Computed values

## Li₂Na₂O₄Pt (C2/m, No. 12)
PBEsol results
lowest optical phonon frequency at Γ (imaginary shown as negative): 155.9 cm^-1
direction-averaged optical dielectric constant: 4.302
polarization-averaged long-wavelength refractive index: 2.074

## Mg3CdHg2Se6 (C2/m), on the lattice of Mg3CdHg2S6
DSH results
calculated band gap E_g: 2.09 eV

## AsGa₃N₂ (P3m1, No. 156)
WC results
DOS within ~0.2 eV of E_F: 0.114 states/eV per atom

## Cl₂CsIn (R3̄m, No. 166), using the CsInBr₂ cell parameters
r2SCAN results
lowest optical phonon frequency at Γ (imaginary shown as negative): -36.97 cm^-1
direction-averaged optical dielectric constant: 2.924
polarization-averaged long-wavelength refractive index: 1.710
birefringence (n_e − n_o): -0.060

## Ag₂Li₂P₂Sr (R3̄m, No. 166)
PBEsol results
remark: doubtful: the gap is so narrow that the bands may be inverted
electron effective mass m*: 0.33 mₑ

## IrPtRh₂ (I4̄m2, No. 119)
LDA results
mean atomic volume: 13.8 Å3/atom

## Ba3Sc2ZrO9 (P-3m1)
MACE-MPA-0 (machine-learned potential) results
stiffness matrix element C44: 64.20 GPa
Poisson's ratio (Voigt–Reuss–Hill average): 0.306
longitudinal sound velocity v_l (polycrystalline): 5.991 km/s
S-wave velocity of the polycrystalline material: 3.165 km/s
Θ_D (elastic): 426.5 K

## Hf2ZrSe4Te2 (P3m1)
HSE06+D3(BJ) results
remark: doubtful: it includes the strain energy of another functional's geometry
enthalpy of formation: -1.34 eV/atom